First-principles data

SiO2/Si(001) stack, Si atom (bonded to 1 N at 1.83 Å and 3 Si at 2.36 to 2.45 Å; bonded to the added N; 1.9 Å into the Si from the interface) at a Si dangling bond (backed by three Si, a model of the Pb1 centre) with N in place of the Si (charge 0; 1.2 Å into the Si from the interface) in a stack by r2SCAN ΔSCF on HSE06 geometries (remark: atoms' shifts narrowly missed their lab check; one small model of the interface; the frozen core made Si's shifts 12% too large in test molecules) -> EB(Si 2p, with defect) − EB(Si 2p, same atom without defect) 0.96 eV
zinc-blende SiGe (F-43m), tantalum substitutional on silicon, an ordered alloy, charge +1, atom: Si with 4 Ge at 2.42 to 3.11 Å and 1 Ta at 2.48 Å, 2.5 Å from the defect by PBEsol ΔSCF on r2SCAN geometries (remark: such values missed their lab check; one k-point can split like atoms by about 0.3 eV; the frozen core may make Si's shifts 10 to 20% too large; less sure, as charge may have moved towards the hole) -> change in silicon 2p binding energy from its perfect-crystal value 0.18 eV